r2SCAN+rVV10 predicts that the etch step (*C)2(*CH)CH + H2O(g) → (*C)(*CH)CH(OH) + *CH (H2O breaking the C-C back bond) on diamond(100)-(2×1), with one H on each dimer atom (1.01 nm² cell) has a Δμ_z per cell (TS − initial surface, z pointing out of the surface) of -0.32 e Å and a dipole change Δμ per cell along the outward surface normal (adsorbed-product state minus starting surface) of 0.10 e Å.

r2SCAN+rVV10 predicts that the etch step (*Si)2(*SiI)SiI + NH3(g) → (*Si)2(*SiI)Si(NH2) + HI(g) (NH3 replacing I) on iodine-passivated Si(100)-2×1 surface with one iodine atom on each dimer atom (computational cell spanning 1.18 nm² in the surface plane) (remark: includes the strain of a crowded layer) has a shift in the out-of-plane dipole per cell relative to the pre-step surface (positive toward vacuum, after reaction and loss of any volatile product) of 0.06 e Å.

r2SCAN+rVV10 predicts that the etch step NF3(g) → 2 F (each on 1 Al) + NF (on 2 Al and 2 O), with the surface's Al-O formed, and Al-O parted (NF3 breaking its N-F bond) on clean amorphous Al2O3 surface (computational cell spanning 1.11 nm² in the surface plane) (remark: one patch of a glass that a learned potential made) has a dipole change Δμ per cell along the outward surface normal (adsorbed-product state minus starting surface) of -0.28 e Å.

r2SCAN+rVV10 predicts that the etch step (*N)SiCl3 + HF(g) → *NH + SiCl3F(g) (HF breaking the last Si-N back bond; once the site has reacted with 2 HCl) on β-phase Si3N4 (0001) surface functionalized with chlorine at 6.0 atoms/nm² and NH at 6.0 groups/nm² (computational cell spanning 1.50 nm² in the surface plane) (remark: includes the strain of a crowded layer) has a Δμ_z per cell (TS − initial surface, z pointing out of the surface) of 0.04 e Å and a shift in the out-of-plane dipole per cell relative to the pre-step surface (positive toward vacuum, after reaction and loss of any volatile product) of 0.19 e Å.

r2SCAN+rVV10 gives the reaction NH3(g) + C2H5* → NH2* + C2H6(g) (exchange with a surface group; the molecule's H atom bonds to the surface group's C atom, and the rest of the molecule stays on the surface) at a surface Al atom on otherwise clean AlN(11-20) (a neighbouring N bears H, 1.07 nm² cell) a change in the supercell dipole moment along the outward surface normal from the pre-reaction surface to the TS of 0.39 e Å and a difference in surface-normal dipole per cell, reacted surface without any gaseous product minus the step's starting surface (positive towards the vacuum) of 0.16 e Å.

r2SCAN+rVV10 gives the reaction H* + H* → H2(g) (recombinative desorption) at neighbouring atoms of two dimers in one row (Si-H and Si-H) on H-covered Si0.25Ge0.75(001)-2×1, strained to the lattice of Si (−3.0%) (calculated in a cell of 2.36 square nanometers) (remark: one random arrangement of the alloy) a change in the supercell dipole moment along the outward surface normal from the pre-reaction surface to the TS of -0.04 e Å and a difference in surface-normal dipole per cell, reacted surface without any gaseous product minus the step's starting surface (positive towards the vacuum) of -0.04 e Å.

r2SCAN+rVV10 predicts that the etch step (*O)2SiCl2 + HF(g) → (*O)SiCl2F + *OH (HF breaking the Si-O back bond; once the site has reacted with 1 HCl) on Cl-terminated α-cristobalite SiO2(101) (4.9 Cl nm⁻²) (computational cell spanning 1.63 nm² in the surface plane) has a dipole change Δμ per cell along the outward surface normal (adsorbed-product state minus starting surface) of 0.18 e Å.

r2SCAN+rVV10 gives the etch step Br2(g) → Br (on a further Ge and a further Ge) + Br (on a further H), with the surface's Ge-Ge and Ge-H parted, which frees HBr (the first reaction of Br2 near the Ge-Ge back bond of (*Ge)(*GeH)2GeH) on H-Ge(110) surface with each top Ge atom singly terminated (computational cell spanning 1.36 nm² in the surface plane) a Δμ_z per cell (TS − initial surface, z pointing out of the surface) of -0.88 e Å, a partial atomic charge (Hirshfeld) of the reacting Ge in the transition structure of 0.00 e and a dipole change Δμ per cell along the outward surface normal (adsorbed-product state minus starting surface) of -0.38 e Å.